First-principles data

B1 BaO with 1 substitutional Mg on the Ba sublattice per 16-formula-unit supercell, space group R3m, zero stress, pseudocubic axes with a ≤ b ≤ c by PBEsol (remark: the same calculation in r2SCAN+rVV10 missed its lab check; the cell is polar, so this may be a frozen ferroelectric's response) → soft-mode frequency along a 105 cm-1, soft-mode frequency along b 105 cm-1, soft-mode frequency along c 105 cm-1, soft-mode share of the ionic permittivity along a 0.20, soft-mode share of the ionic permittivity along b 0.20, soft-mode share of the ionic permittivity along c 0.20
Ruddlesden-Popper Sr₄Ti₃O₁₀ with 2 Sr replaced by La and 2 Ti replaced by Sc per 2 formula units, lowest-energy configuration located, stress-free cell, space-group symmetry P1, ideal RP axes chosen with a ≤ b by LDA (remark: the same calculation in r2SCAN+rVV10 missed its lab check; the Ruddlesden-Popper cell can't hold tilts that may lower it) → soft-mode frequency along a 110 cm-1, soft-mode frequency along b 110 cm-1, soft-mode frequency along c 197 cm-1, soft-mode share of the ionic permittivity along a 0.12, soft-mode share of the ionic permittivity along b 0.11, soft-mode share of the ionic permittivity along c 0.17
rock-salt MgO with 2 Al for Mg and 2 Li for Mg in 16 formula units, lowest arrangement found, stress-free, space group P4/mmm, pseudocubic axes a ≤ b ≤ c by PBEsol (remark: the same calculation in r2SCAN+rVV10 missed its lab check) → soft-mode frequency along a 186 cm-1, soft-mode frequency along b 211 cm-1, soft-mode frequency along c 211 cm-1, soft-mode share of the ionic permittivity along a 0.60, soft-mode share of the ionic permittivity along b 0.31, soft-mode share of the ionic permittivity along c 0.31
In-doped rutile TiO₂ with 1 In replacing Ti and 1 interstitial H per 16 formula units, most stable of the configurations tested, unstressed P1 structure, axes as in ideal rutile with a ≤ b by LDA (remark: the same calculation in r2SCAN+rVV10 missed its lab check; the rutile cell can't hold a distortion that may lower it; the cell is polar, so this may be a frozen ferroelectric's response; undoped rutile TiO2 comes out much too soft) → soft-mode frequency along a 111 cm-1, soft-mode frequency along b 102 cm-1, soft-mode frequency along c 76 cm-1, soft-mode share of the ionic permittivity along a 0.11, soft-mode share of the ionic permittivity along b 0.11, soft-mode share of the ionic permittivity along c 0.20
Zn/La co-doped BaZrO₃ perovskite (1 Zn replacing Zr and 2 La replacing Ba per 8 f.u.), lowest-energy configuration found, zero stress, space group P1, pseudocubic axes with a ≤ b ≤ c by PBEsol (remark: the same calculation in r2SCAN+rVV10 missed its lab check; the cell is polar, so this may be a frozen ferroelectric's response) → soft-mode frequency along a 196 cm-1, soft-mode frequency along b 135 cm-1, soft-mode frequency along c 110 cm-1, soft-mode share of the ionic permittivity along a 0.15, soft-mode share of the ionic permittivity along b 0.11, soft-mode share of the ionic permittivity along c 0.11
Sc/F co-doped BaTiO₃ perovskite (1 Sc replacing Ti and 1 F replacing O per 8 f.u.), lowest-energy configuration found, zero stress, space group Cm, pseudocubic axes with a ≤ b ≤ c by LDA (remark: the same calculation in r2SCAN+rVV10 missed its lab check; the cell is polar, so this may be a frozen ferroelectric's response) → soft-mode frequency along a 136 cm-1, soft-mode frequency along b 136 cm-1, soft-mode frequency along c 150 cm-1, soft-mode share of the ionic permittivity along a 0.38, soft-mode share of the ionic permittivity along b 0.38, soft-mode share of the ionic permittivity along c 0.13
rutile-type TiO₂ with 1 Dy on the Ti sublattice and 1 F on the O sublattice per 16-formula-unit cell, minimum-energy configuration among those examined, no residual stress, sp. gr. Cm, rutile parent-cell axes (a ≤ b) by LDA (remark: the same calculation in r2SCAN+rVV10 missed its lab check; the rutile cell can't hold a distortion that may lower it; the cell is polar, so this may be a frozen ferroelectric's response; undoped rutile TiO2 comes out much too soft) → soft-mode frequency along a 87 cm-1, soft-mode frequency along b 87 cm-1, soft-mode frequency along c 61 cm-1, soft-mode share of the ionic permittivity along a 0.15, soft-mode share of the ionic permittivity along b 0.27, soft-mode share of the ionic permittivity along c 0.49
(111)-oriented BaTiO₃/BaZrO₃ perovskite superlattice, 1 and 1 cation planes in turn, stress-free, space group Fm-3m, pseudocubic axes a ≤ b ≤ c by PBEsol (remark: the same calculation in r2SCAN+rVV10 missed its lab check) → soft-mode frequency along a 121 cm-1, soft-mode frequency along b 121 cm-1, soft-mode frequency along c 121 cm-1, soft-mode share of the ionic permittivity along a 0.78, soft-mode share of the ionic permittivity along b 0.78, soft-mode share of the ionic permittivity along c 0.78
B1 MgO with 4 substitutional Be on the Mg sublattice per 16-formula-unit supercell, one special quasirandom structure, coherently clamped (111) film on VN, space group P1, pseudocubic axes a ≤ b ≤ c by LDA (remark: the same calculation in r2SCAN+rVV10 missed its lab check; for one orientation of the dopants; the film keeps a shear from its dopants' order; r2SCAN+rVV10 missed a lab check of how strain shifts anatase's soft mode) → soft-mode frequency along a 420 cm-1
perovskite BaZrO₃:Zn,Nb (1 Zn_Zr + 2 Nb_Zr per 8 f.u.), most stable configuration found, fully relaxed, P4/m symmetry, pseudocubic a ≤ b ≤ c by r2SCAN+rVV10 (remark: this method missed its lab check; its symmetry isn't settled) → soft-mode frequency along a 109 cm-1, soft-mode frequency along b 77 cm-1, soft-mode frequency along c 77 cm-1, soft-mode share of the ionic permittivity along a 0.42, soft-mode share of the ionic permittivity along b 0.23, soft-mode share of the ionic permittivity along c 0.23
B1 MgO with 1 substitutional Be on the Mg sublattice per 16-formula-unit supercell, (001) film clamped to the lattice of TiN, space group Cm, pseudocubic axes a ≤ b by r2SCAN+rVV10 (remark: this method missed its lab check; r2SCAN+rVV10 missed a lab check of how strain shifts anatase's soft mode) → soft-mode frequency along a 353 cm-1, soft-mode frequency along b 353 cm-1, soft-mode share of the ionic permittivity along a 0.11, soft-mode share of the ionic permittivity along b 0.11, soft-mode share of the ionic permittivity along c 0.16
anatase-type TiO₂–SiO₂ superlattice with (001) stacking, alternating layers 2 and 1 cation planes thick, no external stress, C2/c structure, ideal anatase setting with a ≤ b by PBEsol (remark: the same calculation in r2SCAN+rVV10 missed its lab check) → soft-mode frequency along a 380 cm-1, soft-mode frequency along b 380 cm-1, soft-mode frequency along c 460 cm-1, soft-mode share of the ionic permittivity along a 0.15, soft-mode share of the ionic permittivity along b 0.15, soft-mode share of the ionic permittivity along c 0.80